Crystal & Space group & Case & Functional & Remark & Result \\
\hline
an extra N atom in amorphous W2C & - & mean over cells, no tunneling & r2SCAN + harmonic transition-state theory & not checked against measurements; a most stable site has a host atom moved to another place, and a lower one may have been missed; the chain of hops may not join up in DFT; for H in metallic glasses such barriers are mostly above the measured ones; a learned potential made the glass; may be off by several orders of magnitude & log10 of the diffusivity in m²/s (25 °C) -52.0; log10 of the diffusivity in m²/s (100 °C) -42.8; log10 of the diffusivity in m²/s (400 °C) -26.6 \\
dissociation of adsorbed CH$_3$CH$_2$I into adsorbed C$_2$H$_5$ and I on I-precovered Ru(0001) (4.9 I atoms per nm²) & - & 1.02 nm² cell & rev-vdW-DF2 & not checked against measurements & reaction energy (each species adsorbed separately) -0.61 eV \\
bare Co(0001) & - & surface Co atom (bonded to 9 Co, and to Si of the adsorbate; level with the adsorbate-free surface's top heavy atom) beside the adsorbed product of the step SiH3(NiPr2) → SiH3* + NiPr2*, coverage 1.19 per nm² & r2SCAN on r2SCAN+rVV10 geometries & the product may have lower forms & Bader charge of Co (ground state) -0.21 e; Bader charge of Co (with the core hole, counting its charge) -0.26 e; local spin moment of Co (ground state) 1.58 μB; local spin moment of Co (with the core hole) 0.36 μB \\
Si-doped monoclinic Hf$_{0.75}$Zr$_{0.25}$O$_2$ (P21/c) with 3.12% of cation sites substituted & - & stress-free, one quasi-random Hf23Zr8SiO64 cell & HSE06 on r2SCAN+rVV10 geometries & not checked against measurements & calculated band gap (counting any defect levels) 5.5 eV \\
bare GaAs(110) & - & etch step PF3(g) → F (on 1 Ga) + PF2 (on 1 As) (PF3 breaking its P-F bond), 1.35 nm² cell & rev-vdW-DF2//r2SCAN+rVV10 & not checked against measurements & adsorption energy before reaction (negative if bound) -0.34 eV; reaction energy (from the separated reactants to the product) -0.11 eV \\
gaseous InMe2(StBu) & - & name: (tert-butanethiolato)dimethylindium & binary-encounter-Bethe (BEB) theory on G0W0 levels//ωB97X-D3(BJ) & not checked against measurements & electron-impact ionization rate coefficient (Maxwellian electrons, kT = 2 eV) 1e-15 m³/s; electron-impact ionization rate coefficient (Maxwellian electrons, kT = 3 eV) 7.1e-15 m³/s; electron-impact ionization rate coefficient (Maxwellian electrons, kT = 5 eV) 4.2e-14 m³/s; electron-impact ionization rate coefficient (Maxwellian electrons, kT = 10 eV) 2e-13 m³/s \\
sapphire (Al$_2$O$_3$) & - & interstitial tungsten, net spin 1 μB at charge +1 and 0 μB at charge 0 & HSE06 & such values missed their lab check & emission width at 0 K (hole capture at charge 0) 0.73 eV \\
β-Si3N4(0001) with 6.0 NH2 and 6.0 NH per nm² & - & band of the antisymmetric Ru-C stretch of C bonded to O and Ru (mixed with the skeletal bend at C bonded to three C and Ru; one mode per cell) at the reacting site after the step Ru(dmbd)(CO)3 → Ru(dmbd)(CO)2* + CO (dmbd = 2,3-dimethylbutadiene), 1.5 nm² cell & r2SCAN+rVV10 & not checked against measurements; the product may have lower forms; less sure, as it couples to atoms that were held & infrared intensity (per cell, field normal to the surface) 0.4 km/mol \\
Ga$_2$O$_3$ in the amorphous phase & - & O atom (neighbours Ga at 1.85 Å (which has 4 O), Ga at 1.89 Å (4 O), Ga at 2.07 Å (5 O); 2.68 Å from the defect) at interstitial H (charge -1; as H on metal; nearest metals Ga at 1.6 Å, Ga at 2.3 Å, Ga at 3.0 Å, Ga at 3.1 Å and Ga at 3.2 Å) & HSE06 on r2SCAN geometries & such values missed their lab check; a learned potential made the glass; usually not the lowest form at this charge & quadrupole coupling C_Q of ¹⁷O 5.96 MHz; field-gradient asymmetry η 0.36 \\
Si0.5Ge0.5(100), with OH on each dimer's Si and H on its Ge, on alternate sides of the row & - & etch step (*GeH)(*Si)2Si(OH) + HBr(g) → (*GeH)(*Si)2SiBr + H2O(g) (HBr replacing OH), at the Si that starts bonded to O at 1.66, Si at 2.35, Si at 2.36 and Ge at 2.47 Å, whose 1.66 Å bond breaks, 1.22 nm² cell & r2SCAN+rVV10 & one random arrangement of the alloy & Si-Br distance at the transition state (a bond that the reaction forms) 2.63 Å; O-H distance at the transition state (a bond that the reaction forms) 0.99 Å; Br-H distance at the transition state (a bond that the reaction breaks) 2.24 Å; Si-O distance at the transition state (a bond that the reaction breaks) 2.02 Å \\
VN & P$\bar{6}$m2 & sodium diffusion via vacancies, on V's site, paired with a vacancy of V, rich limits set by the pure elements or spontaneous vacancies, ignoring other compounds & optB86b-vdW on r2SCAN geometries & the same calculation in r2SCAN missed its lab check; a structure wasn't relaxed in its final electronic state; diffusion in real samples may be far faster & activation energy of diffusion with equilibrium vacancies (V-rich) 6.75 eV; activation energy of diffusion with equilibrium vacancies (N-rich) 4.01 eV \\
Tm-doped m-Hf$_{0.5}$Zr$_{0.5}$O$_2$ (P21/c), 6.25 cat% Tm, with 1.56% compensating O vacancies & - & stress-free, one quasi-random Hf15Zr15Tm2O63 cell & PBEsol & not checked against measurements & shortest edge of the pseudocubic cell 5.142 Å; middle edge of the pseudocubic cell 5.197 Å; longest edge of the pseudocubic cell 5.304 Å \\
gaseous Ta(SiClF2)(CH3)3Cl & - & - & ωB97X-D3(BJ) & - & dipole moment 4.04 D \\
HfSi$_2$ & Cmcm & unsupported (001) film with a thickness of 0.73 nm, made, 4 atomic layers, 300 K, current along [1-10] & RPBE on rescaled r2SCAN geometries & not checked against measurements & ballistic conductance per width 4.72 G₀/nm; ballistic conductance per cross-sectional area 0.498 ×10¹⁵ S/m²; ratio to the bulk's ballistic conductance per area 1.99; ratio to the bulk's conductivity (at the same constant relaxation time) 2.57 \\
amorphous In-Ga-O with In:Ga = 1:1 & - & Ga atom (neighbours O at 1.84, 1.84 and 1.91 Å; H at 1.61 Å; nearest metal Ga at 3.20 Å; 1.61 Å from the defect) at an O vacancy holding one H (charge 0; as H on metal; the missing O was bonded to 1 In and 2 Ga; nearest metals Ga at 1.8 Å, In at 2.1 Å, Ga at 2.8 Å, In at 3.5 Å and Ga at 3.7 Å) & LAK on r2SCAN geometries & not checked against measurements; a learned potential made the glass; it may ionize in a larger cell; the isotropic part lacks core polarization; this form is never the stable one in HSE06 & isotropic ⁶⁹Ga hyperfine coupling 37.3 MHz; principal ⁶⁹Ga hyperfine value (smallest in size) 31.9 MHz; principal ⁶⁹Ga hyperfine value (middle in size) 32.5 MHz; principal ⁶⁹Ga hyperfine value (largest in size) 47.6 MHz \\
HfZrO$_4$ & Pc & pair made of a nitrogen-for-oxygen substitution and a carbon-for-oxygen substitution, polar orthorhombic phase, Hf and Zr in alternate (001) planes, charge 0, spin 1/2, on the O site with 2 Hf and 2 Zr at a mean 2.19 Å and the O site with 2 Hf and 2 Zr at a mean 2.19 Å, about C1 symmetry & DD-PBE0 on HSE06 geometries & - & net spin on all the C atoms 0.53 electrons; net spin on all the Hf atoms 0.16 electrons; net spin on all the N atoms 0.16 electrons; net spin on all the O atoms 0.14 electrons; net spin on all the Zr atoms 0.01 electrons \\
amorphous In-Ga-Zn-O (In:Ga:Zn = 1:3:6) & - & O atom (neighbours Zn at 1.85 Å (which has 3 O), Zn at 1.98 Å (5 O), In at 2.17 Å (4 O); 2.78 Å from the defect) at an O vacancy holding one H (charge 0; as H on metal; the missing O was bonded to 1 In, 1 Ga and 2 Zn; nearest metals Ga at 1.9 Å, Zn at 2.0 Å, Zn at 2.3 Å, In at 2.8 Å and Ga at 3.6 Å) & r2SCAN & a learned potential made the glass; it may ionize in a larger cell; this form is never the stable one in HSE06 & net s spin on the atom (in its PAW sphere) 0.008 electrons; net p spin on the atom (in its PAW sphere) 0.053 electrons \\
TiSi2 & Cmcm & free-standing 1.47 nm diameter [100] nanowire, 42 atoms per repeat, as Ti14Si28 & PBEsol on rescaled r2SCAN geometries & functionals differ widely on its moments; its moments gain little, and may vanish with more k-points & density of states at the Fermi level 0.585 states/(eV atom) \\
amorphous In-Ga-O with In:Ga = 1:2 & - & O atom (bonded to 2 In and 1 Ga; to 3 In and 1 Ga without the defect; 2.45 Å from the defect) at an O vacancy holding one H (charge +1; as H on metal; the missing O was bonded to 2 In and 2 Ga; nearest metals Ga at 1.9 Å, In at 2.1 Å, In at 2.3 Å, Ga at 2.5 Å and Ga at 3.7 Å) & LAK on r2SCAN geometries & such values missed their lab check; a learned potential made the glass; the structure isn't a minimum in HSE06 & quadrupole coupling C_Q of ¹⁷O 3.81 MHz \\
bilayer of GaSe-type GaInSe2 (Se-In-Ga-Se from the bottom) on ZrSe2 in AbC BccB stacking & - & sites lettered from the bottom, anions in capitals, strained to a common lattice & HSE06-D3(BJ) on r2SCAN+rVV10 geometries & not checked against measurements; sensitive to the layer spacing, which this method didn't relax & energy relative to AbC AbbA stacking 23.12 meV per unit cell \\
product complex of the gas-phase abstraction Ru(C2H5)Cp(CO)2 + O → Ru(CH3CH)Cp(CO)2 + OH & - & triplet & ωB97X-D3(BJ) & - & C-H distance (bond that the reaction breaks) 1.94 Å; C-H Mayer bond order (bond that the reaction breaks) 0.14; O-H distance (bond that the reaction forms) 1.00 Å; O-H Mayer bond order (bond that the reaction forms) 0.89 \\
bixbyite In$_2$O$_3$ & - & arsenic-for-oxygen substitution, charge +2, spin 1/2, about C1 symmetry, nucleus: In with 5 O at 2.08 to 2.22 Å and 1 As at 2.70 Å, 2.7 Å from the atom with the most spin & DD-PBE0 on HSE06 geometries & this charge is never the stable one; the isotropic part lacks core polarization & isotropic ¹¹⁵In hyperfine coupling a 37.3 MHz; axial ¹¹⁵In hyperfine coupling b (A∥ = a + 2b) 14.9 MHz \\
GeS$_2$ glass & - & one HF molecule, at one cell's lowest site, centred 3.04 Å from the nearest atom of the undisturbed glass, closest contacts H to S 2.14 Å and F to S 3.04 Å & rev-vdW-DF2 on r2SCAN+rVV10 geometries & not checked against measurements; a learned potential made the glass & solution energy (from the free gas, negative if bound) -0.43 eV \\
amorphous In-Ga-Zn-O (In:Ga:Zn = 2:1:3) & - & O atom (bonded to 2 In and 2 Zn; 2.72 Å from the defect) at interstitial H (charge -1; as H on metal; nearest metals Zn at 1.5 Å, Zn at 1.8 Å, Zn at 1.9 Å, Zn at 2.9 Å and Zn at 3.4 Å) & LAK on r2SCAN geometries & such values missed their lab check; a learned potential made the glass; usually not the lowest form at this charge; includes a lasting rearrangement of the glass & quadrupole coupling C_Q of ¹⁷O -1.76 MHz \\
SiH$_4$* dissociation into SiH$_3$* and H* on the Si-terminated (112) surface of tetragonal MoSi$_2$ with 16.9 preadsorbed F atoms per nm² & - & 1.24 nm² cell & rev-vdW-DF2 & this method missed its lab check on clean surfaces' barriers; the layer has a lower arrangement that the search missed; the surface itself rearranges; the layer rearranges into a higher form than its reference, and a lower one may exist; may include a further rebuilding of the surface & energy of the transition state relative to the gas-phase reactant 1.46 eV; energy of the transition state less that on the clean surface, both relative to the gas 1.23 eV \\
Pd interstitial in a-Zr$_{41}$Si$_{11}$N$_{48}$ & - & relaxed from the largest voids, mean over sites & r2SCAN & a learned potential made the glass & Bader charge of Pd (at rest) -0.80 e; Bader volume of Pd (at rest) 21.7 Å³; magnetic moment of Pd (at rest) 0 μB; distance from Pd to its nearest atom (at rest) 2.31 Å \\
monoclinic CoGe & C2/m & (100) top surface, current in that plane and perpendicular to [010], single crystal with fully diffuse surfaces & r2SCAN + a Boltzmann size-effect model & not checked against measurements; its bulk resistivity comes from a calculation that missed its lab check & thin-film resistivity at 295 K (5 nm thick) 49.2 μΩ cm; thin-film resistivity at 295 K (10 nm thick) 42.9 μΩ cm; thin-film resistivity at 295 K (20 nm thick) 39.6 μΩ cm \\
Lu-doped m-HfO$_2$ (P21/c), 6.25 cat% Lu, with 1.56% compensating O vacancies & - & clamped to the polar phase's (001) plane at -2% biaxial strain, in its own lowest orientation, one quasi-random Hf30Lu2O63 cell & r2SCAN+rVV10 & not checked against measurements & energy relative to the polar Pca21 film -27.6 meV per formula unit \\
V$_2$AlC & P6$_3$/mmc & interstitial nitrogen, under 1 bar each of NH3 and H2, if no compound forms & RPBE on rescaled r2SCAN geometries & not checked against measurements & log10 of the solubility in N atoms per host atom (100 °C) -3.2 \\
aqueous deprotonation with ligand loss [CeF₃(H₂O)₅]⁺ → [CeF₃(OH)(H₂O)₃] + H₂O + H⁺ & - & - & r2SCAN-D4/SMD//B3LYP-D4 with no outer waters and a literature proton hydration energy & the same calculation in ωB97M-V/SMD missed its lab check; the method's mean absolute error on like measurements is 4.0 log units & pKa at 25 °C 3.3 \\
elementary step N$_2$H$_4$* → NH$_2$NH* + H* on Cl-covered Mo(110) with 5.3 preadsorbed Cl atoms per nm² & - & 1.12 nm² cell & rev-vdW-DF2 & not checked against measurements; the layer rearranges into a higher form than its reference, and a lower one may exist & reaction energy (each species adsorbed separately) -0.91 eV \\
solid Re(C5H4I)(CO)3 (C5H4I has SMILES Ic1cc[cH-]c1) & - & molecular crystal, space group P212121, 4 formula units per primitive cell & rev-vdW-DF2 & this method missed its lab check on differences between like compounds; probably too high, as the crystal has no thermal expansion or disorder; a very soft mode may overstate the entropy and pressure & sublimation entropy at 298 K and 1 bar 213 J/(mol K) \\